| Formula | Space group | Method | Result |
|---|---|---|---|
| SnSrTi2O6 (tin strontium titanium oxide) | Fm-3m, no. 225 | DFT-PBEsol | density 5.576 g cm⁻³; ⟨d_NN⟩ 2.111 angstrom; unit cell dimension a 7.798 angstrom; mean Sn-site bond distance (CN = 12) 2.757 angstrom |
| Zr2As3NS12 | Pm, no. 6 | r²SCAN+rVV10 | calculated smallest direct gap 1.359 eV |